With DFT (r2SCAN), we obtain for Cs3Mg3Br5Cl4 (space group P-1) a hole mass (harmonic mean over directions) of 1.367 m_e and an energy of mixing from CsMgCl3 and CsMgBr3 in the R-3m structure of 4.656 meV/atom.
Calculations on a Sn_{Mo} center in WMoN2 (space group P63/mmc) (25% Sn) with rev-vdW-DF2 yield a density of states within about 0.4 eV of the Fermi level of 0.410 states/eV per atom.
With SCAN, we obtain for ZrPdNi2Si4 (space group Pm) (remark: doubtful: it includes the strain energy of another functional's geometry) a formation energy of -0.48 eV per atom.
Calculations on a Si_{Ge} center in ilmenite-type ZnGeO3 (1 in 8) with HSE06@PBE yield a calculated widest gap near the Fermi level of 4.051 eV and a calculated gap between filled and empty levels of 4.051 eV.